{"formula": "adsorbate-free Ta (110) facet", "case": "C atom (in C4H12NSi; bonded to 3 H and Si, and to Ta of the surface) of reacted SiMe2(NMe2)2 (split into C4H12NSi (on Ta), C2H5N (on Ta) and H (on Ta)), coverage 0.81 per nm²", "xc": "RPBE ΔSCF on r2SCAN+rVV10 geometries", "remark": "its lab check passed, but had no case like this; other products may be lower", "core-level C 1s binding energy (from the Fermi level, calibrated to one measured line) [eV]": 284.05}
{"formula": "surface step CoCl2* + H* → CoCl* + HCl* on the Si-terminated CoSi2(111) surface carrying 10.8 preadsorbed H per nm²", "case": "1.12 nm² cell", "xc": "r2SCAN+rVV10//rev-vdW-DF2", "remark": "the same calculation in rev-vdW-DF2 missed its lab check on clean surfaces' barriers; the layer rearranges into a higher form than its reference, and a lower one may exist; the clean surface's value is doubtful; the barrier may be too low, as DFT didn't follow the whole path", "energy of the transition state less that on the clean surface, both relative to the gas [eV]": 0.54}